First-principles data

With harmonic transition-state theory on optB88-vdW//rev-vdW-DF2, we obtain for c-[C(CHCH)CCCHCH]* + O* → c-[C(CHC)CCCHCH]* + OH* on Ru(10$\bar{1}$5) (remark: the same calculation in rev-vdW-DF2 missed its lab check on barriers) a common logarithm of the rate constant of the forward reaction in s⁻¹ per site, at 200 °C and unit coverages of -0.3, a common logarithm of the rate constant of the forward reaction in s⁻¹ per site, at 300 °C and unit coverages of 2.1, a common logarithm of the rate constant of the forward reaction in s⁻¹ per site, at 400 °C and unit coverages of 3.8 and a log10 of the reverse rate coefficient in s⁻¹ per surface site at 300 °C, for unit coverages of the reacting species of 2.8. With harmonic transition-state theory on RPBE//rev-vdW-DF2, we obtain for C$_2$H$_5$* dissociation to CH$_3$* + CH$_2$* on Mo$_3$Si(110)-Si a lg(k$_{fwd}$/s⁻¹) at 200 °C of -10.2, a lg(k$_{fwd}$/s⁻¹) at 300 °C of -6.3, a lg(k$_{fwd}$/s⁻¹) at 400 °C of -3.6 and a log10 of the reverse rate coefficient in s⁻¹ per surface site at 300 °C, for unit coverages of the reacting species of -4.0. Calculations on the reaction (Cp)* → cyclo[CCHCHCHCH]* + H* on Al/Ni-terminated NiAl(110) with harmonic transition-state theory on r2SCAN+rVV10//rev-vdW-DF2 (remark: the same calculation in rev-vdW-DF2 missed its lab check on barriers; the barrier may be too low, as DFT didn't follow the whole path) yield a lg(k$_{fwd}$/s⁻¹) at 200 °C of 3.6, a lg(k$_{fwd}$/s⁻¹) at 300 °C of 5.5, a lg(k$_{fwd}$/s⁻¹) at 400 °C of 6.9 and a log10 of the reverse rate coefficient in s⁻¹ per surface site at 300 °C, for unit coverages of the reacting species of 7.0. Calculations on the reaction SiF2I* → SiFI* + F* on Si-terminated tetragonal MoSi2(112) with harmonic transition-state theory on RPBE//rev-vdW-DF2 (remark: only an estimate, as no saddle converged) yield a lg(k$_{fwd}$/s⁻¹) at 200 °C of 6.6, a lg(k$_{fwd}$/s⁻¹) at 300 °C of 7.6, a lg(k$_{fwd}$/s⁻¹) at 400 °C of 8.3 and a log10 of the reverse rate coefficient in s⁻¹ per surface site at 300 °C, for unit coverages of the reacting species of 7.4. With harmonic transition-state theory on optB88-vdW//rev-vdW-DF2, we obtain for the elementary step C$_2$H$_4$* → 2CH$_2$* on the Rh(111) surface (remark: the same calculation in rev-vdW-DF2 missed its lab check on barriers) a lg(k$_{fwd}$/s⁻¹) at 200 °C of -0.6, a lg(k$_{fwd}$/s⁻¹) at 300 °C of 1.7, a lg(k$_{fwd}$/s⁻¹) at 400 °C of 3.4, a log10 of the reverse rate coefficient in s⁻¹ per surface site at 300 °C, for unit coverages of the reacting species of 4.2 and a log10 of the reactive uptake coefficient per gas-surface collision at T = 300 °C of -3.9. Calculations on SiF$_4$(ads) → SiF$_3$(ads) + F(ads) on the Mo(321) surface with harmonic transition-state theory on optB88-vdW//rev-vdW-DF2 (remark: the same calculation in rev-vdW-DF2 missed its lab check on barriers; the saddle is mainly another motion than the bond's breaking) yield a lg(k$_{fwd}$/s⁻¹) at 200 °C of 10.5, a lg(k$_{fwd}$/s⁻¹) at 300 °C of 10.8, a lg(k$_{fwd}$/s⁻¹) at 400 °C of 11.0, a log10 of the reverse rate coefficient in s⁻¹ per surface site at 300 °C, for unit coverages of the reacting species of -3.5 and a log10 of the reactive uptake coefficient per gas-surface collision at T = 300 °C of -1.2. With harmonic transition-state theory on r2SCAN+rVV10//rev-vdW-DF2, we obtain for the reaction Ta(NH)F3* + H* → Ta(NH)F2* + HF* on N-terminated ε-TaN(10-11) (remark: the same calculation in rev-vdW-DF2 missed its lab check on barriers; only an estimate, as no saddle converged; a reactant or product has no intact minimum) a common logarithm of the rate constant of the forward reaction in s⁻¹ per site, at 200 °C and unit coverages of -17.4, a common logarithm of the rate constant of the forward reaction in s⁻¹ per site, at 300 °C and unit coverages of -11.9 and a common logarithm of the rate constant of the forward reaction in s⁻¹ per site, at 400 °C and unit coverages of -8.1. With harmonic transition-state theory on rev-vdW-DF2, we obtain for the dissociation step *CCHCH$_2$CC → *CCH$_2$CHC + *C on the (111) facet of Ir (remark: this method missed its lab check on barriers) a lg(k$_{fwd}$/s⁻¹) at 200 °C of 0.2, a lg(k$_{fwd}$/s⁻¹) at 300 °C of 2.4, a lg(k$_{fwd}$/s⁻¹) at 400 °C of 3.9 and a log10 of the reverse rate coefficient in s⁻¹ per surface site at 300 °C, for unit coverages of the reacting species of -0.1. Calculations on the reaction Al(CH$_3$)I$_2$(a) → Al(CH$_3$)I(a) + I(a) on Al-terminated γ-TiAl(110) with harmonic transition-state theory on RPBE//rev-vdW-DF2 yield a lg(k$_{fwd}$/s⁻¹) at 200 °C of 11.9, a lg(k$_{fwd}$/s⁻¹) at 300 °C of 12.0, a lg(k$_{fwd}$/s⁻¹) at 400 °C of 12.0, a log10 of the reverse rate coefficient in s⁻¹ per surface site at 300 °C, for unit coverages of the reacting species of 11.2 and a log10 of the reactive uptake coefficient per gas-surface collision at T = 300 °C of 0.0. Calculations on the reaction Ru(PF3)2* → Ru(PF3)* + PF3* on Al-terminated RuAl(100) with harmonic transition-state theory on rev-vdW-DF2 (remark: this method missed its lab check on barriers) yield a lg(k$_{fwd}$/s⁻¹) at 200 °C of -6.6, a lg(k$_{fwd}$/s⁻¹) at 300 °C of -3.0 and a lg(k$_{fwd}$/s⁻¹) at 400 °C of -0.4. With harmonic transition-state theory on rev-vdW-DF2, we obtain for the reaction Mo(NH)F* → Mo(NH)* + F* on Mo/N-terminated β-Mo2N(001) (remark: this method missed its lab check on barriers) a lg(k$_{fwd}$/s⁻¹) at 200 °C of -1.0, a lg(k$_{fwd}$/s⁻¹) at 300 °C of 1.4 and a lg(k$_{fwd}$/s⁻¹) at 400 °C of 3.2. With harmonic transition-state theory on RPBE//rev-vdW-DF2, we obtain for splitting of CHNH* into co-products CH* and NH* on the (110) face of tungsten a lg(k$_{fwd}$/s⁻¹) at 200 °C of 7.8, a lg(k$_{fwd}$/s⁻¹) at 300 °C of 8.7, a lg(k$_{fwd}$/s⁻¹) at 400 °C of 9.4 and a log10 of the reverse rate coefficient in s⁻¹ per surface site at 300 °C, for unit coverages of the reacting species of -3.9. Calculations on the elementary step SiBr$_2$* + * → SiBr* + Br* on C54-TiSi$_2$(111) with Si termination with harmonic transition-state theory on optB88-vdW//rev-vdW-DF2 (remark: the same calculation in rev-vdW-DF2 missed its lab check on barriers) yield a lg(k$_{fwd}$/s⁻¹) at 200 °C of 7.5, a lg(k$_{fwd}$/s⁻¹) at 300 °C of 8.4, a lg(k$_{fwd}$/s⁻¹) at 400 °C of 9.1, a log10 of the reverse rate coefficient in s⁻¹ per surface site at 300 °C, for unit coverages of the reacting species of 9.1 and a log10 of the reactive uptake coefficient per gas-surface collision at T = 300 °C of 0.0. Calculations on the reaction ScCl3* + H* → ScCl2* + HCl* on Al/Sc-terminated Al3Sc(111) precovered with 10.3 H per nm² (surface cell area 1.16 nm²) with harmonic transition-state theory on RPBE//rev-vdW-DF2 (remark: the barrier may be far too high, as the path may not begin at the reactant's lowest pose; the layer rearranges into a higher form than its reference, and a lower one may exist; the saddle is mainly another motion than the bond's breaking; may be too fast, as any rise to the separated fragments isn't counted) yield a common logarithm of the rate constant of the forward reaction in s⁻¹ per site, at 200 °C and unit coverages of -10.5, a common logarithm of the rate constant of the forward reaction in s⁻¹ per site, at 300 °C and unit coverages of -6.0 and a common logarithm of the rate constant of the forward reaction in s⁻¹ per site, at 400 °C and unit coverages of -2.8. With harmonic transition-state theory on r2SCAN+rVV10//rev-vdW-DF2, we obtain for the surface dissociation step SiCl$_2$* + * → SiCl* + Cl* on Ni/Si-terminated NiSi(111) (remark: the same calculation in rev-vdW-DF2 missed its lab check on barriers) a lg(k$_{fwd}$/s⁻¹) at 200 °C of 8.7, a lg(k$_{fwd}$/s⁻¹) at 300 °C of 9.3, a lg(k$_{fwd}$/s⁻¹) at 400 °C of 9.8, a log10 of the reverse rate coefficient in s⁻¹ per surface site at 300 °C, for unit coverages of the reacting species of 0.1 and a log10 of the reactive uptake coefficient per gas-surface collision at T = 300 °C of 0.0. Calculations on the elementary step cyclo[CH(SiH)CHCHCHCH]_ads → Cp_ads + SiH_ads at the cobalt/silicon-terminated CoSi(100) surface with harmonic transition-state theory on RPBE//rev-vdW-DF2 yield a lg(k$_{fwd}$/s⁻¹) at 200 °C of 7.3, a lg(k$_{fwd}$/s⁻¹) at 300 °C of 8.5, a lg(k$_{fwd}$/s⁻¹) at 400 °C of 9.4 and a log10 of the reverse rate coefficient in s⁻¹ per surface site at 300 °C, for unit coverages of the reacting species of 8.1. With harmonic transition-state theory on r2SCAN+rVV10//rev-vdW-DF2, we obtain for SiH$_2$OCH(CH$_2$N(CH$_3$)$_2$)(CH$_3$)_ad → dmap_ad + SiH$_2$_ad at the (111) surface of NiSi$_2$ (Si-terminated) (dmap: 1-dimethylamino-2-propoxide) (remark: the same calculation in rev-vdW-DF2 missed its lab check on barriers) a lg(k$_{fwd}$/s⁻¹) at 200 °C of 4.8, a lg(k$_{fwd}$/s⁻¹) at 300 °C of 6.4, a lg(k$_{fwd}$/s⁻¹) at 400 °C of 7.5 and a log10 of the reverse rate coefficient in s⁻¹ per surface site at 300 °C, for unit coverages of the reacting species of 5.3. With harmonic transition-state theory on rev-vdW-DF2, we obtain for the reaction Al(dmap)(CH3)2* → Al(CH3)2* + dmap* on Al-terminated θ-CuAl2(001) (dmap: 1-dimethylamino-2-propoxide) (remark: this method missed its lab check on barriers) a lg(k$_{fwd}$/s⁻¹) at 200 °C of 2.5, a lg(k$_{fwd}$/s⁻¹) at 300 °C of 4.2, a lg(k$_{fwd}$/s⁻¹) at 400 °C of 5.4, a log10 of the reverse rate coefficient in s⁻¹ per surface site at 300 °C, for unit coverages of the reacting species of 6.3 and a log10 of the reactive uptake coefficient per gas-surface collision at T = 300 °C of -0.6. With harmonic transition-state theory on RPBE//rev-vdW-DF2, we obtain for Al(CH3)Cl2(a) → AlCl2(a) + CH3(a) at the Al-terminated Al3Ti(110) surface a lg(k$_{fwd}$/s⁻¹) at 200 °C of 8.3, a lg(k$_{fwd}$/s⁻¹) at 300 °C of 9.0, a lg(k$_{fwd}$/s⁻¹) at 400 °C of 9.5, a log10 of the reverse rate coefficient in s⁻¹ per surface site at 300 °C, for unit coverages of the reacting species of 10.6 and a log10 of the reactive uptake coefficient per gas-surface collision at T = 300 °C of -0.5. Calculations on the C$_2$H$_2$_ads → CHC_ads + H_ads step on the Ru/Si-terminated surface of CsCl-type RuSi(110) with harmonic transition-state theory on rev-vdW-DF2 (remark: this method missed its lab check on barriers) yield a lg(k$_{fwd}$/s⁻¹) at 200 °C of 2.6, a lg(k$_{fwd}$/s⁻¹) at 300 °C of 4.6, a lg(k$_{fwd}$/s⁻¹) at 400 °C of 6.0, a log10 of the reverse rate coefficient in s⁻¹ per surface site at 300 °C, for unit coverages of the reacting species of 5.8 and a log10 of the reactive uptake coefficient per gas-surface collision at T = 300 °C of 0.0. Calculations on the elementary step CH$_2$NH(ad) → CH$_2$(ad) + NH(ad) on TiSi(210) terminated by Si atoms (axis order b < c < a) with harmonic transition-state theory on r2SCAN+rVV10//rev-vdW-DF2 (remark: the same calculation in rev-vdW-DF2 missed its lab check on barriers) yield a lg(k$_{fwd}$/s⁻¹) at 200 °C of 3.1, a lg(k$_{fwd}$/s⁻¹) at 300 °C of 5.0, a lg(k$_{fwd}$/s⁻¹) at 400 °C of 6.4, a log10 of the reverse rate coefficient in s⁻¹ per surface site at 300 °C, for unit coverages of the reacting species of -6.4 and a log10 of the reactive uptake coefficient per gas-surface collision at T = 300 °C of 0.0. With harmonic transition-state theory on rev-vdW-DF2, we obtain for WOI$_3$* → WOI$_2$* + I* on the Si-terminated tetragonal WSi$_2$(112) surface (remark: this method missed its lab check on barriers; the surface itself rearranges) a lg(k$_{fwd}$/s⁻¹) at 200 °C of 12.2, a lg(k$_{fwd}$/s⁻¹) at 300 °C of 12.2, a lg(k$_{fwd}$/s⁻¹) at 400 °C of 12.3 and a log10 of the reverse rate coefficient in s⁻¹ per surface site at 300 °C, for unit coverages of the reacting species of 6.8. With harmonic transition-state theory on rev-vdW-DF2, we obtain for the surface dissociation step CH$_3$CO* + * → CH$_3$C* + O* on Co/Si-terminated CoSi$_2$(110) (remark: this method missed its lab check on barriers) a lg(k$_{fwd}$/s⁻¹) at 200 °C of 7.1, a lg(k$_{fwd}$/s⁻¹) at 300 °C of 8.0, a lg(k$_{fwd}$/s⁻¹) at 400 °C of 8.7 and a log10 of the reverse rate coefficient in s⁻¹ per surface site at 300 °C, for unit coverages of the reacting species of -2.4. Calculations on the reaction IrCl2* → IrCl* + Cl* on Al/Ir-terminated IrAl(110) with harmonic transition-state theory on r2SCAN+rVV10//rev-vdW-DF2 (remark: the same calculation in rev-vdW-DF2 missed its lab check on barriers; only an estimate, as no saddle converged) yield a lg(k$_{fwd}$/s⁻¹) at 200 °C of 8.4, a lg(k$_{fwd}$/s⁻¹) at 300 °C of 9.3, a lg(k$_{fwd}$/s⁻¹) at 400 °C of 9.8 and a log10 of the reverse rate coefficient in s⁻¹ per surface site at 300 °C, for unit coverages of the reacting species of 9.2.